First-principles data

DD-r2SCAN predicts that Mg on Hf's site in HfO2 [Pca21] (net spin 1 μB at charge -1 and 0 μB at charge -2) (remark: one charge is never the lowest (negative U); such values missed their lab check) has a relaxation energy (charge -1, from the geometry of charge -2) of 1.31 eV, a Huang Rhys factor (charge -1, from the geometry of charge -2) of 38, an effective phonon energy (charge -1, along the -1/-2 configuration coordinate) of 30 meV, a relaxation energy (charge -2, from the geometry of charge -1) of 1.48 eV, a Huang Rhys factor (charge -2, from the geometry of charge -1) of 39 and an effective phonon energy (charge -2, along the -1/-2 configuration coordinate) of 34 meV.
DD-r2SCAN predicts that a complex of a Be atom occupying a Ga lattice site and a Ca atom occupying a Ga lattice site in GaN (total magnetic moment 0 μB for q = 0 and 1 μB for q = -1) (remark: from an extrapolated curve; such values missed their lab check) has a relaxation energy (charge 0, from the geometry of charge -1) of 1.43 eV and a relaxation energy (charge -1, from the geometry of charge 0) of 3.70 eV.